First-principles data

Task: estimate the r2SCAN result for an O atom (bonded to 2 In and 1 Zn; 3.20 Å from the defect) at an O vacancy (charge +2; the missing O was bonded to 3 In and 1 Ga; nearest metals Ga at 2.1 Å, In at 2.3 Å, In at 2.6 Å, In at 2.6 Å and Ga at 3.3 Å) in low-density a-InGaZnO4 (ρ = 5.53 g/cm³) (remark: such values missed their lab check; a learned potential made the glass; includes a lasting rearrangement of the glass).
Answer: nuclear quadrupole coupling constant C_Q of ¹⁷O 4.81 MHz and electric field gradient asymmetry parameter 0.58

Q: What does r2SCAN give for an O atom (bonded to 1 In, 1 Ga and 1 Zn; 3.90 Å from the defect) at interstitial H (charge +1; as a hydroxyl; nearest metals Zn at 2.3 Å, Zn at 2.3 Å, Zn at 2.5 Å, In at 2.6 Å and In at 2.7 Å) in amorphous In-Ga-Zn oxide (In:Ga:Zn = 3:1:2) (remark: such values missed their lab check; a learned potential made the glass)?
A: The nuclear quadrupole coupling constant C_Q of ¹⁷O is -4.04 MHz and the electric field gradient asymmetry parameter is 0.21.

Task: estimate the HSE06 on r²SCAN geometries result for an O atom (bonded to 1 In, 1 Ga and 1 Zn; to 2 In, 1 Ga and 1 Zn without the defect; 2.30 Å from the defect) at an O vacancy (charge +2; the missing O was bonded to 1 In, 1 Ga and 2 Zn; nearest metals Zn at 2.1 Å, In at 2.5 Å, Ga at 2.6 Å, Zn at 2.7 Å and Zn at 3.5 Å) in In-Ga-Zn oxide (amorphous, 4:2:3 metal atomic ratio) (remark: such values missed their lab check; a learned potential made the glass; includes a lasting rearrangement of the glass).
Answer: nuclear quadrupole coupling constant C_Q of ¹⁷O 2.98 MHz

Q: What does HSE06 on r²SCAN geometries give for an O atom (of a hydroxyl; neighbours Zn at 1.99 Å (which has 4 O), Zn at 2.00 Å (4 O), Zn at 2.08 Å (4 O); H at 0.977 Å; 0.98 Å from the defect) at interstitial H (charge +1; as a hydroxyl; nearest metals Zn at 2.5 Å, Zn at 2.5 Å, Zn at 2.5 Å, Zn at 2.6 Å and Zn at 2.7 Å) in amorphous In-Zn-O with In:Zn = 1:5 (remark: such values missed their lab check; a learned potential made the glass)?
A: The nuclear quadrupole coupling constant C_Q of ¹⁷O is -5.69 MHz and the electric field gradient asymmetry parameter is 0.22.